{"compound": "trigonal ordered Ga₀.₅Al₀.₅P", "space_group": "No. 156", "system": "under biaxial strain of +1% in the (0001) plane", "method": "PBEsol+D3", "energy relative to the unstrained cell [meV/atom]": 2.423, "mean in-plane stress, positive in tension [GPa]": 1.890}
{"compound": "tetragonal ordered CdS₀.₅Te₀.₅", "space_group": "No. 115", "system": "ε_biax = +1.5% in the (001) plane, all other strains zero", "method": "PBE", "energy relative to the unstrained cell [meV/atom]": 4.098, "mean in-plane stress, positive in tension [GPa]": 1.290}
{"compound": "tetra-auricupride (AuCu)", "system": "under biaxial strain of +0.5% in the (001) plane", "method": "EAM (force field)", "energy relative to the unstrained cell [meV/atom]": 0.120, "mean in-plane stress, positive in tension [GPa]": 0.258}
{"compound": "wurtzite SiC", "system": "under biaxial strain of -2.25% in the (101̄0) plane", "method": "PBE", "energy relative to the unstrained cell [meV/atom]": 18.88, "mean in-plane stress, positive in tension [GPa]": -13.06}
{"compound": "tetragonal YGaN₂", "space_group": "No. 115", "system": "under biaxial strain of +0.75% in the (110) plane", "method": "PET-MAD-S 1.6 (machine-learned potential)", "energy relative to the unstrained cell [meV/atom]": 0.751, "mean in-plane stress, positive in tension [GPa]": 1.045}
{"compound": "tetragonal B₃N₂As", "space_group": "No. 119", "system": "ε_biax = +1.6% in the (001) plane, all other strains zero", "method": "PET-MAD-S 1.6 (machine-learned potential)", "energy relative to the unstrained cell [meV/atom]": 6.322, "mean in-plane stress, positive in tension [GPa]": 7.686}
{"compound": "4H-Ag", "system": "under biaxial strain of -3% in the (0001) plane", "method": "EAM (force field)", "energy relative to the unstrained cell [meV/atom]": 21.18, "mean in-plane stress, positive in tension [GPa]": -7.185}
{"compound": "tetragonal ordered Ga₀.₂₅Al₀.₇₅N", "space_group": "No. 121", "system": "under biaxial strain of -1.5% in the (100) plane", "method": "SevenNet-0+D3(BJ) (machine-learned potential)", "energy relative to the unstrained cell [meV/atom]": 3.618, "mean in-plane stress, positive in tension [GPa]": -3.691}